Calculated properties

Calculations on the $\mathrm{V_{Ge}}^{0}$ defect in a sheet of GeSb$_2$SeTe$_3$ (calculated in a cell of 28 atoms) with DFT-PBEsol (remark: doubtful) yield an E$_{vac}$ − E$_F$ of 5.17 eV.
Calculations on W2CoB2 (Immm) with DFT (LDA) yield a mean density of states in a window of roughly ±0.2 eV centred on E$_F$ of 0.477 states/eV per atom.
Calculations on a (001)-oriented ZrOSe surface (P2$_1$3) (11.6 Å slab) with SevenNet-0 (machine-learned potential) yield an E$_{surf}$ of 0.95 J/m^2.
Calculations on a (010)-oriented Ni$_3$Te$_2$ surface (P2$_1$/m) (7.6 Å slab) with MACE-MPA-0 (machine-learned potential) yield an E$_{surf}$ of 0.74 J/m^2.
With MACE-MPA-0 (machine-learned potential), we obtain for CuSnO$_2$ (P4mm) (remark: doubtful: it includes the strain energy of another functional's geometry) an E$_f$ of -0.95 eV per atom.
With WC, we obtain for Cu$_3$Al (P4/mmm) a mean density of states in a window of roughly ±0.4 eV centred on E$_F$ of 0.310 states/eV per atom.
With MS2, we obtain for the $\mathrm{Sn_{Si}}$ defect in 3C-silicon carbide (1 in every 27 substituted) (remark: doubtful: it includes the strain energy of another functional's geometry) an energy of substitution of 2.86 eV.
With PET-OMat-S (machine-learned potential), we obtain for a (0001)-oriented hcp silver surface (P6$_3$/mmc) (14.4 Å slab) an E$_{surf}$ of 0.69 J/m^2. When Ag (Fm-3m) is measured, the mean surface energy is 1.14 J/m².
Calculations on ScInGaAlN$_4$ (P2/m) with MACE-MPA-0 (machine-learned potential) yield a highest phonon frequency at q = 0 for the cell used in the calculation of 589.3 cm^-1 and an enthalpy of mixing ΔH$_{mix}$ from the P2/m end members ScIn$_2$AlN$_4$ and ScGa$_2$AlN$_4$ of -10.36 meV atom⁻¹.
With DFT (LDA), we obtain for the $\mathrm{Te_{Bi}}^{0}$ defect in a sheet of BiSbTe$_3$ (calculated in a cell of 20 atoms) a vertical distance between the top and bottom atoms of 7.434 Å, an average displacement of first-nearest-neighbor atoms away from the defect site of 0.025 Å and a largest atomic shift in the host crystal of 0.427 Å.
With DFT-PBE, we obtain for the (001) surface of reidite (ZrSiO4) (I41/a) (5.3 Å film) an E$_{surf}$ of 0.82 J/m^2.
With DFT-PBE, we obtain for a neutral Li interstitial in CuPt-ordered Ga2AsSb (R3m) (52-atom cell, from the pure elements) a defect formation energy of -0.22 eV.
Calculations on MgCdZn$_2$O$_4$ (P3m1) with SevenNet-l3i5 (machine-learned potential) (remark: without LO-TO splitting) yield a maximum zone-center phonon frequency (no LO-TO splitting) of 564 cm^-1.
Calculations on GaAl (R-3m) with DFT (LDA) (remark: doubtful) yield a mean density of states in a window of roughly ±0.4 eV centred on E$_F$ of 0.396 states/eV per atom.
Calculations on BaSrF$_2$Cl$_2$ (Imma) with DFT (LDA) yield a polycrystalline longitudinal elastic wave velocity v$_l$ of 4.459 km/s, a transverse wave speed c$_T$ in a polycrystalline solid of 2.316 km/s and a Debye temperature from elastic constants of 283.0 K.
With DFT (LDA), we obtain for a free-standing 2D crystal of SrFI (P4/nmm) (2L) an electron effective mass m* of 0.30 m₀.
Calculations on Te5Se3 (I4/mmm) with PET-OMat-S (machine-learned potential) yield a VRH shear modulus G of 13.35 GPa, a Young's modulus (Voigt–Reuss–Hill average) of 37.22 GPa, a highest phonon frequency at q = 0 for the cell used in the calculation of 146.9 cm^-1, a Poisson's ratio (Voigt–Reuss–Hill average) of 0.394, a polycrystalline longitudinal elastic wave velocity v$_l$ of 3.480 km/s and a transverse wave speed c$_T$ in a polycrystalline solid of 1.457 km/s.
With PBEsol+D3(BJ), we obtain for a (0001)-oriented rhombohedral indium oxide surface (7.3 Å slab) an E$_{vac}$ − E$_{VBM}$ of 6.76 eV. As measured, In2O3 (Ia-3) has an ionisation energy of 8.15 eV.
With PBE+D3(BJ), we obtain for a neutral Te vacancy (next to 2 In and 1 Sb) in InSb3Se3Te3 (P1) (30-atom cell, from the pure elements) a defect formation energy of 1.19 eV.
With DFT (LDA), we obtain for SnSi$_5$ (Imm2) a theoretical E$_g$^dir of 0.500 eV.
Calculations on the $\mathrm{V_{Cr}}^{0}$ defect in spinel cadmium chromium selenide (Fd$\bar{3}$m) (28-atom host supercell, chemical potentials taken from the elemental phases) with DFT-r2SCAN yield a defect formation energy of 4.42 eV.
With rVV10, we obtain for the $\mathrm{W_{Mo}}^{0}$ defect (site 2 of 2) in WMo$_3$Te$_8$ (Imm2) (calculated in a cell of 24 atoms) an average displacement of first-nearest-neighbor atoms away from the defect site of 0.002 Å and a largest atomic shift in the host crystal of 0.007 Å.
Calculations on the $\mathrm{V_{W}}^{0}$ defect in a sheet of tungsten disulfide (WS$_2$) (calculated in a cell of 36 atoms) with DFT-PBE yield a CBM depth below vacuum of 5.37 eV.
Calculations on the $\mathrm{I_{Se}}$ defect in t-selenium (1 in every 27 substituted) with r²SCAN+D3(BJ) yield a unit-cell parameter a of 4.309 Å, a c-axis length of 5.136 Å, an average of the 2 shortest interatomic distances from the doping site of 2.756 Å and a relative variation of the volume per atom of 2.165 %.